Computed values

Task: estimate the r2SCAN meta-GGA result for La3BN3 (P4/mmm) (remark: metallic, and in good metals electrons carry most of the heat).
Answer: bulk-to-shear modulus ratio 1.97, longitudinal speed of sound 5.42 km/s, S-wave velocity VS 2.98 km/s, mean sound velocity vm 3.32 km/s, Debye temp. 388 K and amorphous limit of the lattice thermal conductivity 0.98 W/m-K

Q: What does r2SCAN meta-GGA give for CaPt₃ (R3̄m) (remark: metallic, and in good metals electrons carry most of the heat)?
A: The bulk-to-shear modulus ratio is 2.52, the longitudinal speed of sound is 4.23 km/s, the S-wave velocity VS is 2.15 km/s, the mean sound velocity vm is 2.41 km/s, the Debye temp. is 272 K and the amorphous limit of the lattice thermal conductivity is 0.68 W/m-K.